Calculated properties

Within DFT-HSE06, the (0 1 0) face of cadmium mercury zinc sulfide Cd₂HgZn₂S₅ in #8 (6.0 Å slab) is found to have a calculated band gap of 2.67 eV. Within r2SCAN+rVV10, a neutral Ir-on-Sc antisite in Sc2IrBiO8 in Cmmm (24-atom cell, from the pure elements) (remark: not the ground state) is found to have a formation energy of 7.71 eV. NiAs-type AlP in P63/mmc was studied in DFT-r2SCAN, where its density of states within about 0.4 eV of the Fermi level equals 0.155 states/eV per atom. Ge₄C (1 1 0) in #12 (10.8 Å slab) was studied in DFT-HSE06 (remark: doubtful: it includes the strain energy of another functional's geometry), where its surface energy equals 1.05 J/m². Within DFT (LDA), a thin film exposing the (0001) face of Rh₂Ni₃ intermetallic (roughly 10 Å in thickness, corresponding to a {111} face of the cubic parent) is found to have a net magnetic moment of 0.25 μB per atom. Within DFT-PBEsol, Li₃SmBi₂ intermetallic in #164 (remark: doubtful) is found to have a density of states within about 0.2 eV of the Fermi level of 1.780 states/eV per atom. Within DFT-HSE06, the (0 1 0) face of strontium tungsten oxide SrWO₄ in #13 (17.3 Å slab) is found to have a calculated band gap of 5.01 eV. Cu substituting for Mn in MnFeCo2Ni4 in P-4m2 (1 in 4) was studied in DFT-r2SCAN, where its lattice constant a equals 3.536 Å, its lattice constant c equals 7.068 Å, its mean distance from the doped site to its 12 nearest neighbours equals 2.491 Å and its change in volume per atom equals -0.137 %. A neutral V_Hf center (next to 1 C and 5 N) in Hf₅CN₄ in #139 (pure-element reservoirs, 50-atom supercell) was studied in DFT-HSE06 (remark: doubtful: it includes the strain energy of another functional's geometry), where its formation energy equals 2.68 eV. A Sn_Si center in strontium rhodium cobalt silicide SrRhCoSi₂ in #119 (site fraction 1/10) was studied in DFT-PBEsol, where its substitution energy equals 1.06 eV. Within DFT-HSE06, the zirconium nickel silicide ZrNi₂Si₂ in #129 is found to have a density of states within about 0.4 eV of the Fermi level of 0.308 states/eV per atom. A neutral H interstitial in LiOsCl6 in C2/m (32-atom cell) was studied in DFT-HSE06, where its calculated widest gap near the Fermi level equals 0.421 eV, its calculated gap between filled and empty levels equals 0.356 eV, its net spin moment of the cell equals 1 μB and its largest spin moment on one atom equals 1.873 μB. Within PBE0, Cs3LaI6 in P42/m is found to have a calculated widest gap near the Fermi level of 5.013 eV and a calculated gap between filled and empty levels of 5.013 eV. Within SevenNet-l3i5 (machine-learned potential), a neutral O vacancy in Hg2Zn2OF6 in Fd-3m (44-atom cell, from the pure elements) is found to have a formation energy of 1.98 eV. Within DFT-r2SCAN, a Mo_Fe center (next to 4 Fe and 4 Ge) in D03 Fe₃Ge (site fraction 1/24) is found to have a density of states within about 0.4 eV of the Fermi level of 0.759 states/eV per atom, a spin polarisation near the Fermi level of -44.26 %, a net spin moment of the cell of 54.17 μB and a largest spin moment on one atom of 2.780 μB. Fe₅Co₂Ni₅ intermetallic in #12 was studied in DFT-r2SCAN, where its calculated band gap equals 0.00 eV.